{"compound": "BeTe", "space_group": "F-43m", "measured": "smallest direct gap = 4.1 eV (298 K)", "method": "PBE+D3(BJ)", "calculated smallest direct gap [eV]": 3.832}
{"compound": "Ru3Pt", "space_group": "P-6m2", "method": "DFT (PBEsol)", "resistivity from phonons at 300 K (in the basal plane) [μΩ cm]": 8.623, "resistivity from phonons at 300 K (along c) [μΩ cm]": 16.52, "electron-phonon coupling constant λ": 0.385, "electrons' mean free path at 300 K [nm]": 6.777}